rev-vdW-DF2 gives the molybdenum vanadium sulfide Mo<sub>3</sub>VS<sub>8</sub> (Imm2, orthorhombic) a mean density of states in a window of roughly ±0.4 eV centred on E<sub>F</sub> of 0.304 states/eV per atom.
GGA-PBEsol gives the cesium indium molybdenum oxide CsInMo<sub>2</sub>O<sub>8</sub> (P-3m1, trigonal) (uniaxial [11-20] strain of +2.4%) a volume per atom of 20.1 Å³/atom.
PET-OMat-S (machine-learned potential) gives In6Al2N3As5 (R3m) an E<sub>form</sub> of -0.03 eV atom⁻¹.
rVV10 gives C46H54Si2 (P-1) (at 2 GPa) (remark: without LO-TO splitting) an ω<sub>max</sub>(Γ) of 3162 cm-1.
LDA gives C<sub>2</sub>H<sub>5</sub>N<sub>3</sub>O<sub>3</sub> (Cc, monoclinic) a calculated smallest direct gap of 3.244 eV.
optB86b-vdW+U predicts that the magnesium manganese chloride MgMn<sub>2</sub>Cl<sub>6</sub> (C2/m, monoclinic) (remark: not the ground state) has a magnetic moment per atom of 1.11 Bohr magnetons per atom.
GGA-PBEsol gives La<sub>2</sub>RhPdB<sub>2</sub>N<sub>2</sub> (P-4m2, tetragonal) (remark: doubtful: it relaxed to a cell whose proportions differ from the given one's by over 8%) a mean density of states in a window of roughly ±0.4 eV centred on E<sub>F</sub> of 0.305 states/eV per atom.
GGA-PBEsol predicts that TiSi (titanium monosilicide) (P4/mmm, tetragonal) (remark: doubtful) has an average electron speed at the Fermi level of 4.937 10⁵ m/s.
GGA-PBEsol gives Ba<sub>2</sub>Cu<sub>2</sub>AsSbF<sub>2</sub> (P4mm, tetragonal) ((001) in-plane biaxial strain of -1.2%) (remark: doubtful) a strain energy of 1.462 meV per atom.
PET-MAD-S 1.6 (machine-learned potential) predicts that the magnesium mercury zinc selenide MgHg<sub>2</sub>Zn<sub>3</sub>Se<sub>6</sub> (Pmm2, orthorhombic) has a Hill shear modulus of 21.44 GPa, an E<sub>Hill</sub> of 56.73 GPa, a Poisson's ratio (Hill) of 0.323, an isotropic aggregate V<sub>P</sub> of 3.714 km/s, a polycrystalline transverse sound velocity of 1.900 km/s and a θ<sub>D</sub> from the mean sound velocity of 215.2 K.
B3PW91 gives ScB<sub>3</sub>N<sub>4</sub> (Amm2, orthorhombic) (Imm2 ordered phase) a photon energy at which the absorption coefficient reaches 10 μm⁻¹ of 2.283 eV, an optical reflectance for 589 nm light of 22.65 %, a refractive index n (λ = 589 nm) of 2.816, an extinction coefficient at 589 nm of 0.031 and a refractive index n (λ = 193 nm) of 2.553.
r²SCAN gives intermetallic Ta<sub>6</sub>W<sub>5</sub>Ru (Immm, orthorhombic) a θ<sub>D</sub> from the mean sound velocity of 316.5 K.